Computed values

[G0W0 with the Bethe-Salpeter equation (from r²SCAN)] LiBC2O6 (C2, no. 5): energy of the lowest direct exciton by G0W0 and the Bethe-Salpeter equation = 6.61 eV, theoretical binding energy of the exciton that the optical gap counts = 3.96 eV
[G0W0 with the Bethe-Salpeter equation (from r²SCAN)] La2YB3N6 (P-1, no. 2): energy of the lowest direct exciton by G0W0 and the Bethe-Salpeter equation = 3.62 eV
[G0W0 with the Bethe-Salpeter equation (from r²SCAN)] cristobalite-type BPO4 (I-4): energy of the lowest direct exciton by G0W0 and the Bethe-Salpeter equation = 10.38 eV, theoretical binding energy of the exciton that the optical gap counts = 1.25 eV
[G0W0 with the Bethe-Salpeter equation (from r²SCAN)] ordered Hf0.5Zr0.5O2 (P-4m2, no. 115): energy of the lowest direct exciton by G0W0 and the Bethe-Salpeter equation = 5.99 eV, theoretical binding energy of the exciton that the optical gap counts = 0.49 eV
[G0W0 with the Bethe-Salpeter equation (from r²SCAN)] Ba2PdTeO6 (I4/m): energy of the lowest direct exciton by G0W0 and the Bethe-Salpeter equation = 1.48 eV, binding energy of the lowest singlet exciton on G0W0's levels = 0.72 eV
[G0W0 with the Bethe-Salpeter equation (from r²SCAN)] Ba2HF3 (Pn-3m): energy of the lowest direct exciton by G0W0 and the Bethe-Salpeter equation = 5.13 eV
[G0W0 with the Bethe-Salpeter equation (from r²SCAN)] Li4OCl2 (I4/mmm, no. 139): energy of the lowest direct exciton by G0W0 and the Bethe-Salpeter equation = 7.70 eV, theoretical binding energy of the exciton that the optical gap counts = 0.91 eV